Simulation summary

compound; case; method; remark; C 1s binding energy (referenced to the vacuum level of the adsorbate-free surface, calibrated to one measured line) [eV]
hydroxylated anatase TiO₂(001) surface (4.7 terminal OH/nm²); "C atom (in C4H11O3Ti; bonded to 2 H, O and C; one of 2 alike) of the adsorbed product of the step O-Ti(OEt)3* + H2O → O-Ti(OH)(OEt)2* + EtOH (earlier: Ti(OEt)4 monomer binds at O-H and loses OEt as EtOH), surface coverage 0.78 nm⁻²"; PBEsol ΔSCF on r2SCAN+rVV10 geometries; "its lab check passed, but had no case like this; the real surface's full reconstruction is left out; the product may have lower forms"; 291.51
hydroxylated wurtzite ZnO(101̄0) bearing terminal OH, bridging OH and H₂O at 3.0, 3.0 and 3.0 per nm² respectively; "C atom (in C8H24N4Ta; bonded to 3 H and N; one of 8 alike) of the adsorbed product of the step O-H* + Ta(NMe2)5 → O-Ta(NMe2)4* + HNMe2, surface coverage 0.75 nm⁻²"; PBEsol ΔSCF on r2SCAN+rVV10 geometries; "its lab check passed, but had no case like this; the product may have lower forms"; 289.72